Crystal, System, Theory, Remark, Nuclear quadrupole coupling constant C_Q of ¹⁷O [MHz], η (EFG)
InGaZnO4 in the amorphous phase, "O atom (bonded to 2 In and 1 Ga; 3.88 Å from the defect) at an O vacancy holding one H (charge +1; as H on metal; the missing O was bonded to 1 Ga and 2 Zn; nearest metals Ga at 1.7 Å, Zn at 2.2 Å, Zn at 2.3 Å, Ga at 3.2 Å and Ga at 3.4 Å)", r2SCAN meta-GGA, such values missed their lab check; a learned potential made the glass, -4.91, 0.70